Simulation summary

Task: estimate the DFT (LDA) result for the neutral C interstitial (Cᵢ) in CsCl-type IrGa (Pm3̄m, #221) (iridium-rich, 32 atoms/cell) (remark: doubtful: it includes the strain energy of another functional's geometry).
Answer: formation energy 4.24 eV

Q: What does DFT-PBEsol give for MnFe2Ni9 (P4/mmm)?
A: The D(E) averaged from about 0.4 eV below to about 0.4 eV above EF is 0.851 states/eV per atom, the electron spin polarization in an energy window around EF is -34.04 % and the maximum local spin moment is 3.214 μ_B.

Q: What does DFT (r2SCAN) give for a neutral H interstitial in TaWN2 (Pmm2) (32-atom cell)?
A: The D(E) averaged from about 0.4 eV below to about 0.4 eV above EF is 0.379 states/eV per atom.

Q: What does PW91 give for Se incorporated on the As sublattice (Se_As) in In₂GaP₂As (P3m1, #156) (substituted fraction x = 1/4) (remark: doubtful: it includes the strain energy of another functional's geometry)?
A: The ΔE_sub is 0.06 eV.

Q: What does DFT-PBEsol give for the (010) surface of Sc2InN3 (Immm) (4.5 Å film)?
A: The E_vac − E_CBM is 2.75 eV.

Q: What does DFT-PBE give for a (112̄0)-oriented PdPtTe₂ surface (P3̄m1, #164) (film 6.3 angstroms in thickness) (remark: doubtful: it includes the strain energy of another functional's geometry)?
A: The specific surface energy is 0.52 J/m².

Task: estimate the DFT (r2SCAN) result for the (11-20) surface of CuPt-ordered In2PAs (R3m) (6.3 Å film).
Answer: E_vac − E_CBM 4.45 eV

Q: What does revPBE+D3 give for Pb substituting for Al in Ga2AlPSb2 (P3m1) (1 in 4)?
A: The D(E) averaged from about 0.4 eV below to about 0.4 eV above EF is 0.123 states/eV per atom.

Q: What does DFT (r2SCAN) give for a (112̄0)-oriented CdZn₃O₄ surface (P3m1, #156) (film 4.9 angstroms in thickness)?
A: The E_vac − E_CBM is 4.37 eV.

Q: What does PBE+D3(BJ) give for In₄TeSeS₂ (Cm, #8)?
A: The hole effective mass (harmonic mean over directions) is 0.190 m0.

Q: What does PET-MAD-S 1.6 (machine-learned potential) give for Mg₃ScAg₄ (Im3̄m, #229)?
A: The Voigt–Reuss–Hill shear modulus is 29.76 GPa, the isotropic Young's modulus in the Voigt–Reuss–Hill (VRH) scheme is 78.20 GPa, the highest Gamma-point phonon wavenumber of the calculated cell is 249.1 cm⁻¹, the energy relative to the composition-weighted average of ScAg and MgAg in their Pm3̄m forms is 33.49 meV/atom, the isotropic Poisson ratio (VRH) is 0.314 and the longitudinal wave speed cL in a polycrystal is 4.239 km/s.

In the lab, AlN (P63mc) shows an electron affinity of 1.9 eV.
Task: estimate the PBE+D4 result for a (101̄0)-oriented w-aluminum nitride surface (film 13.5 angstroms in thickness).
Answer: E_vac − E_CBM 2.85 eV

Q: What does DFT-PBE give for the neutral O interstitial (Oᵢ) in fcc nickel (27-atom supercell, referenced to the pure elements)?
A: The formation energy is 0.72 eV.

Q: What does DFT-PBEsol give for a (110)-oriented chalcopyrite silver aluminum selenide surface (film 6.4 angstroms in thickness)?
A: The E_vac − E_CBM is 4.40 eV.

Task: estimate the DFT (r2SCAN) result for a (010)-oriented Cd₃SeTe₂ surface (Imm2, #44) (film 13.5 angstroms in thickness).
Answer: E_vac − E_CBM 4.11 eV

Task: estimate the DFT-PBEsol result for a (010) film of TaW (about 9 Å thick ({110} on the underlying cubic axes)).
Answer: E_vac − EF 4.86 eV